DFT results

[r²SCAN] GaAs [F-43m], intrinsic stacking fault on (111), under 2% compressive biaxial strain in the plane (remark: not checked against measurements): fault energy per unit area = 39.2 mJ/m²
[LDA on r²SCAN geometries] cubic TiRu [No. 221], anti-phase boundary on the (110) plane, rigid-body shift (1/2)[1-11] (remark: the same calculation in r2SCAN missed its lab check): fault energy per unit area = 1324 mJ/m²
[r²SCAN] cubic Si [No. 227], (111) coherent twin boundary, εzz = +3% (z ∥ plane normal), enthalpy at the corresponding fixed σzz (remark: not checked against measurements): fault energy per unit area = 10.0 mJ/m²
[PBEsol on r²SCAN geometries] cubic InSb [No. 216], anti-phase boundary on the (110) plane, after in-plane translation away from the ideal configuration, under 2% in-plane biaxial compression (remark: not checked against measurements): fault energy per unit area = 200 mJ/m²
[HSE06 on r²SCAN geometries] cubic SiC [No. 216], anti-phase boundary on the (110) plane, translated parallel to the fault from the ideal position, stretched 3% perpendicular to it at constant stress, mechanical work included (remark: not checked against measurements): fault energy per unit area = 2048 mJ/m²
[LDA on r²SCAN geometries] cubic ZnSe [No. 216], anti-phase boundary on the (110) plane, electron-doped to 2×10²⁰ free carriers/cm³, after lateral sliding from ideal registry (remark: not checked against measurements): fault energy per unit area = 1765 mJ/m²
[RPBE on r²SCAN geometries] cubic Nb [No. 229], (112) coherent twin boundary, translated parallel to the fault from the ideal position, stretched 3% perpendicular to it at constant stress, mechanical work included (remark: not checked against measurements): fault energy per unit area = 220 mJ/m²
[PBEsol on r²SCAN geometries] hexagonal ZnS [No. 186], (0001) lamella of four cubic-stacked layers, both interfaces combined (remark: not checked against measurements): fault energy per unit area = -27.2 mJ/m²
[LDA on r²SCAN geometries] Ti [P63/mmc], I2 stacking fault on (0001) (remark: not checked against measurements): fault energy per unit area = 334 mJ/m²
[HSE06 on r²SCAN geometries] hexagonal InN [No. 186], I2 stacking fault on (0001), p = 10×10²⁰ cm⁻³ (remark: not checked against measurements; the cell has little or no gap): fault energy per unit area = 97.8 mJ/m²
[r²SCAN] Pt3Ti [Pm-3m], superlattice intrinsic stacking fault on (111), with a shift of 1/3[-1-12] (remark: this method missed its lab check): fault energy per unit area = -51.8 mJ/m²
[PBEsol on r²SCAN geometries] hexagonal GaN [No. 186], (0001) intrinsic stacking fault with ...ABABCBCB... stacking, compressed by 3% perpendicular to the plane, with the work term for that constant stress included (remark: not checked against measurements): fault energy per unit area = 26.8 mJ/m²
[RPBE on r²SCAN geometries] hexagonal Os [No. 194], (0001) intrinsic stacking fault with ...ABABCBCB... stacking (remark: not checked against measurements): fault energy per unit area = 379 mJ/m²
[r²SCAN] ZnTe [F-43m], inclusion of four hexagonally stacked layers on (111), both faces together (remark: not checked against measurements): fault energy per unit area = 46.1 mJ/m², unrelaxed fault energy = 47.6 mJ/m²
[LDA on r²SCAN geometries] hexagonal Re [No. 194], (0001) lamella of four cubic-stacked layers, both interfaces combined (remark: not checked against measurements): fault energy per unit area = 553 mJ/m²
[LDA on r²SCAN geometries] Ir3Ta [Pm-3m], antiphase boundary on (001), with a shift of 1/2[110] (remark: the same calculation in r2SCAN missed its lab check): fault energy per unit area = 659 mJ/m²
[LDA on r²SCAN geometries] cubic AlAs [No. 216], anti-phase boundary on the (110) plane, offset in-plane from the ideal structure, fixed normal stress giving 3% compressive strain along the normal, incl. work against it (remark: not checked against measurements): fault energy per unit area = 927 mJ/m²
[r²SCAN] cubic Ir [No. 225], extrinsic SF on (111) (remark: not checked against measurements): fault energy per unit area = 408 mJ/m², unrelaxed fault energy = 414 mJ/m²
[r²SCAN] cubic Cu [No. 225], (111) coherent twin boundary, εxx = εyy = +2%, with x and y in the plane (remark: not checked against measurements): fault energy per unit area = 27.5 mJ/m²
[LDA on r²SCAN geometries] cubic InAs [No. 216], anti-phase boundary on the (110) plane, after a lateral shift from the ideal structure (remark: not checked against measurements): fault energy per unit area = 370 mJ/m²
[r²SCAN] the intrinsic stacking fault on (111) in a random zinc-blende Ga0.25Al0.75P alloy, without segregation (remark: this method missed its lab check): stacking fault energy (SFE) = 28.1 mJ/m²
[PBEsol on r²SCAN geometries] hexagonal Y [No. 194], (10-12) coherent twin boundary (remark: not checked against measurements): fault energy per unit area = 129 mJ/m²
[LDA on r²SCAN geometries] cubic ScAl3 [No. 221], anti-phase boundary on the (111) plane, rigid-body shift (1/2)[1-10] (remark: the same calculation in r2SCAN missed its lab check): fault energy per unit area = 609 mJ/m²
[RPBE on r²SCAN geometries] cubic PdCu [No. 221], anti-phase boundary on the (110) plane, displacement vector 1/2[1-11], after lateral displacement from the ideal structure (remark: the same calculation in r2SCAN missed its lab check): fault energy per unit area = 129 mJ/m²